{"formula": "InCuSeS", "sg": "I2_12_12_1, no. 24", "xc": "r²SCAN", "absolute value of the nuclear quadrupole coupling constant of indium [MHz]": 23.7, "highest pure quadrupole resonance frequency of indium [MHz]": 3.87, "principal component of the electric field gradient at the selenium site [×10²¹ V/m²]": -15.8, "Se-site field-gradient asymmetry parameter": 0.57, "principal component of the electric field gradient at the sulfur site [×10²¹ V/m²]": -6.53, "S-site field-gradient asymmetry parameter": 0.52}
{"formula": "Pd4Ca2GeAs3", "sg": "P-4m2, no. 115", "xc": "r²SCAN", "absolute value of the nuclear quadrupole coupling constant of germanium [MHz]": 49.3, "highest pure quadrupole resonance frequency of germanium [MHz]": 8.21}
{"formula": "V6ZnGa2", "sg": "P-1", "xc": "r²SCAN", "absolute value of the nuclear quadrupole coupling constant of gallium [MHz]": 25.7, "highest pure quadrupole resonance frequency of gallium [MHz]": 13.3}
{"formula": "Sr6BiSb2As", "sg": "P21/c", "xc": "r²SCAN+rVV10", "absolute value of the nuclear quadrupole coupling constant of antimony [MHz]": 86.3, "highest pure quadrupole resonance frequency of antimony [MHz]": 24.5, "principal component of the electric field gradient at the arsenic site [×10²¹ V/m²]": 4.93, "As-site field-gradient asymmetry parameter": 0.82, "absolute value of the nuclear quadrupole coupling constant of arsenic [MHz]": 37.1, "highest pure quadrupole resonance frequency of arsenic [MHz]": 20.5}
{"formula": "ScTiAu6", "sg": "Pmm2", "xc": "r²SCAN", "absolute value of the nuclear quadrupole coupling constant of titanium [MHz]": 9.29, "highest pure quadrupole resonance frequency of titanium [MHz]": 1.99}
{"formula": "MgAlIO6", "sg": "P-31c", "xc": "r²SCAN", "absolute value of the nuclear quadrupole coupling constant of aluminum [MHz]": 2.38, "highest pure quadrupole resonance frequency of aluminum [MHz]": 0.714, "principal component of the electric field gradient at the iodine site [×10²¹ V/m²]": 1.56, "I-site field-gradient asymmetry parameter": 0.00, "absolute value of the nuclear quadrupole coupling constant of iodine [MHz]": 25.9, "highest pure quadrupole resonance frequency of iodine [MHz]": 7.77}
{"formula": "PdBiBa2O6", "sg": "C2/m, no. 12", "xc": "r²SCAN", "absolute value of the nuclear quadrupole coupling constant of bismuth [MHz]": 412, "highest pure quadrupole resonance frequency of bismuth [MHz]": 68.7}
{"formula": "Zn4CuPd3Sr2", "sg": "P-4m2, no. 115", "xc": "r²SCAN", "absolute value of the nuclear quadrupole coupling constant of copper [MHz]": 21.0, "highest pure quadrupole resonance frequency of copper [MHz]": 10.5}
{"formula": "Ti3CrGaSe8", "sg": "R3m, no. 160", "xc": "r²SCAN", "absolute value of the nuclear quadrupole coupling constant of chromium [MHz]": 3.27, "highest pure quadrupole resonance frequency of chromium [MHz]": 1.66, "principal component of the electric field gradient at the titanium site [×10²¹ V/m²]": 3.53, "Ti-site field-gradient asymmetry parameter": 0.45, "absolute value of the nuclear quadrupole coupling constant of titanium [MHz]": 21.1, "highest pure quadrupole resonance frequency of titanium [MHz]": 4.42}
{"formula": "La2Sc2CBi2", "sg": "I4/mmm, no. 139", "xc": "r²SCAN+rVV10", "absolute value of the nuclear quadrupole coupling constant of scandium [MHz]": 55.2, "highest pure quadrupole resonance frequency of scandium [MHz]": 11.8, "principal component of the electric field gradient at the carbon site [×10²¹ V/m²]": 0.67, "C-site field-gradient asymmetry parameter": 0.00, "principal component of the electric field gradient at the bismuth site [×10²¹ V/m²]": 8.24, "Bi-site field-gradient asymmetry parameter": 0.00}
{"formula": "GaCo6V", "sg": "P4/mmm, no. 123", "xc": "r²SCAN", "absolute value of the nuclear quadrupole coupling constant of gallium [MHz]": 1.96, "highest pure quadrupole resonance frequency of gallium [MHz]": 0.980}
{"formula": "Li2B2S5", "sg": "Cmcm, no. 63", "xc": "r²SCAN", "absolute value of the nuclear quadrupole coupling constant of boron [MHz]": 2.30, "highest pure quadrupole resonance frequency of boron [MHz]": 1.16}